First-principles data

According to r2SCANh, an iron atom occupying a nickel lattice site (Fe_Ni) in NiB2SiO6 (space group R-3) (1 in 7) (remark: doubtful: the run may have ended in a false, metastable or unconverged electronic or spin state) has a theoretical widest gap near the Fermi level of 3.274 eV and a theoretical gap between filled and empty levels of 0.000 eV.